Co5Fe2Si in R-3m, no. 166 by revTPSS => net spin moment 1.59 μB per atom
Sm2S3 in Pnma, no. 62 by HSE06+D3 (remark: 4f moments left out) => net spin moment 0.00 μB per atom
Ni6CoZr2 in C2/m, no. 12 by r2SCAN (remark: the magnetic order is undecided) => net spin moment 0.26 μB per atom
KTaB2O6 in Pmn21 by HSE06+D3 => net spin moment 0.00 μB per atom